First-principles data

1. MgCdCu₂O₄ [P3m1, No. 156]: DFT (PBEsol) ΔEf -1.1 eV/atom
2. L10 MnGa [P4/mmm], +1.5% biaxial strain in the (001) plane, other dimensions held: DFT (PBEsol) average distance from each atom to its closest neighbor 2.631 Å, minimum distance from Mn to its nearest neighbors 2.631 Å, longest center-to-vertex distance in the Mn coordination polyhedron 2.727 Å
3. eta2-AlCu [C2/m]: r2SCAN meta-GGA minimum distance from Al to its nearest neighbors 2.380 Å, longest center-to-vertex distance in the Al coordination polyhedron 3.051 Å
4. Nb₃Mo₃CuAl [R3, No. 146], strained +3.6% in shear between [112̄0] and [0001]: MACE-MPA-0 (machine-learned potential) strain energy Es 7.281 meV/atom, stress in shear 4.002 GPa